| crystal | space group | case | functional | result |
|---|---|---|---|---|
| Hf₂S₃Te | - | V_{S}× (site 1 of 3) in a sheet, 36-atom cell, from the pure elements | DFT (r2SCAN) | energy of formation 4.17 eV |
| rhombohedral BaPtPd₂Ga₄ | R3̄m | In_{Ga} (13-fold site), 1 in 16 | hybrid DFT (HSE06) | energy of substitution 0.24 eV |